Calculations on thermal ALD of Mo5Si3 on Si-terminated Mo5Si3(110) from Mo(N(CH3)2)4, then SiH2Cl2 (doses: 10 Pa for 2 s then 100 Pa for 10 s, with 5 s purges) with a mean-field microkinetic model on optB88-vdW//rev-vdW-DF2 (worse than guessing on published processes) (remark: this model missed its lab check; growth from the precursor alone may be false; the model has no sink for the precursor's carbon, so any that stays limits growth; some by-products' volatility is assumed; self-limited growth, off the film's composition, with solid C favoured; the precursor alone deposits more if its residues can form a compound) yield a net growth per cycle (GPC) of Mo at 300 °C of 0.33 atoms/nm², a net growth per cycle (GPC) of Si at 300 °C of 0.66 atoms/nm², a net growth per cycle (GPC) of Mo at 400 °C of 6.0 atoms/nm² and a net growth per cycle (GPC) of Si at 400 °C of 12 atoms/nm².
With a mean-field microkinetic model on optB88-vdW//rev-vdW-DF2 (worse than guessing on published processes), we obtain for thermal (plasma-free) ALD of Mo on Mo(111), MoCl₄ + B₂H₆ chemistry (doses: 10 Pa for 2 s then 100 Pa for 10 s, with 5 s purges) (remark: this model missed its lab check; saturation is unsure, as dense layers rebuild the surface; no growth of Mo, with solid B favoured; that may be false, as this functional puts deposition too far uphill) a net growth per cycle (GPC) of Mo at 100 °C of 0.00 atoms/nm².